At the HSE06 level, Zn3Al2Se6 in R3 shows a volume of 24.3 Å³ per atom. According to r²SCAN+rVV10, Nb₆InTe₃Se₅ in P6̄, no. 174 has an energy of formation of -0.80 eV per atom. According to r²SCAN, WTa₈Ti₇C₁₆ in P1̄, no. 2 has a bulk modulus of 307 GPa. At the r²SCAN+U level, VGdO₃ in Pnma, no. 62 (element: O, face: (1 2 1)) shows an energy of a vacancy of O in a face of 5.22 eV. According to r²SCAN, Pb7CuSn24Te32 in R3m has an energy of formation of -0.30 eV per atom. At the r²SCAN+rVV10 level, a K2NiF4-type calcium orthogermanate(110) slab in I4/mmm, no. 139 shows a surface energy of 1.29 J/m². At the r²SCAN level, TiHf₂N in C222₁, no. 20 shows an energy of formation of -1.03 eV per atom. According to HSE06, Hg₂Ge₂Sb₃P in C2, no. 5 has a theoretical band gap of 0.00 eV. At the r²SCAN level, PtBa₈O₂ in C2/m, no. 12 shows a theoretical band gap of 0.00 eV. According to r²SCAN, Ba3Bi2O6 in I4/mmm has a volume of 19.3 Å³ per atom. At the RPBE level, a Co₃Te₈(101̄0) slab in R3̄, no. 148 (remark: on (10−10), next to Co) shows a barrier to splitting gaseous H2 in RPBE of 0.763 eV, a transition-state energy for splitting H2 in RPBE of 0.76 eV and an energy of H2's fragments side by side in RPBE of 0.73 eV. At the r²SCAN level, the (01-12) surface of Ca2Rh3Si in R-3m shows a surface energy of 1.35 J/m². At the r²SCAN level, Sr3Ag4Si4 in Immm shows a theoretical band gap of 0.00 eV. At the HSE06 level, Na3GeTaSi3O12 in Cc shows a theoretical least direct gap of 5.72 eV, a density of 4.08 g/cm³ and an energy above competing phases of 44 meV/atom. At the r²SCAN level, RuHg₇Cs₈H₈F₄₈ in P1, no. 1 (remark: the magnetic order is undecided) shows a net moment of 0.05 μB per atom. At the G0W0@r²SCAN (with r²SCAN's spin-orbit coupling added) level, Rb3InSb2 in Ibam shows a theoretical least direct gap by G0W0 with spin-orbit coupling of 1.44 eV and a theoretical excess of the least direct gap over the band gap by G0W0 with spin-orbit coupling of 0.02 eV. According to PBEsol, Ni₇Si in Fm3̄m, no. 225 has a net moment of 0.30 μB per atom. At the RPBE level, the (001) surface of BaFe2As2 in I4/mmm (slab: large) shows an adsorption energy of N by RPBE of 1.23 eV. According to HSE06, molybdenum digermanide (MoGe₂) in P6₂22, no. 180 has a theoretical least direct gap of 0.80 eV. At the r²SCAN+rVV10 level, BiCa₄Br₅ in C2/m, no. 12 shows a density of 3.87 g/cm³, an energy above competing phases of 29 meV/atom and a cohesive energy of 3.86 eV/atom. At the r²SCAN level, Cu19Sn16 in P1 shows a net moment of 0.00 μB per atom. According to r²SCAN, RuV₂₀Si₄C₇ in Cmm2, no. 35 has an energy of formation of -0.47 eV per atom. According to LDA, CrTa₂ in I4/mmm, no. 139 has an energy of formation of 0.00 eV per atom. According to r²SCAN+rVV10, HfSe in P-6m2 has a shear modulus of 85 GPa and a Young's modulus of 213 GPa.